DFT results

WSbCl in P-6m2 | DFT (PBEsol) | density of states within about 0.2 eV of the Fermi level 0.777 states/eV per atom
hexagonal ReWSe4 in P-6m2, No. 187, at 1 GPa | DFT-LDA (remark: doubtful: a missing or small moment may come from starting with too little spin, or none) | density of states within about 0.2 eV of the Fermi level 0.503 states/eV per atom